Computed values

At the r2SCAN linear response, mean field level, TiCl₂ [C2/c] shows a mean-field Néel temperature T_N from linear-response theory of 543 K.
According to DFT (r2SCAN), BeH(NH₂) [I2₁2₁2₁] has a crystallographic density Dx of 1.18 g/cc and a cohesive energy of 3.59 eV per atom.
According to DFT (r2SCAN), KCr₂F₆ [Fm3̄m] has a cell volume per atom of 13.9 A^3/atom.
According to hybrid DFT (HSE06), KNaP3 [Fmmm] has a theoretical lowest direct bandgap of 1.23 eV.
At the DFT (r2SCAN) level, RaLaCuSe₃ [Cmcm] shows a ΔEf of -1.84 eV per atom.
According to r2SCAN+rVV10, Rb4Bi5Se10 [C2/m] has a ΔEf of -0.79 eV per atom.
According to DFT (PBE), Pd3O4 [Pm-3n] has a crystallographic density Dx of 7.17 g/cc, an energy relative to competing phases of 58 meV/atom, a cohesive energy of 3.73 eV per atom and a Fermi-level density of states of 1.07 per eV per atom.
According to r2SCAN+U, Mg4Ni2GeO8 [I4/mmm] has a ΔEf of -2.38 eV per atom.
At the DFT (r2SCAN) level, Y₁₂Ni₅Si₂ [Imm2] shows a crystallographic density Dx of 5.14 g/cc, a cohesive energy of 4.69 eV per atom and a Fermi-level density of states of 0.685 per eV per atom.
According to r2SCAN+rVV10, RaIn₂Te₄ [I422] has a crystallographic density Dx of 5.89 g/cc, an energy relative to competing phases of 9 meV/atom and a cohesive energy of 3.35 eV per atom.
According to G₀W₀@r2SCAN, Cs3Ca3H2Br7 [P4/mmm] has a theoretical Eg,dir − Eg (G0W0, no excitonic effects) of 0.00 eV.
According to DFT (PBE), TaOsGe [F4̄3m] has a theoretical bandgap energy of 0.00 eV.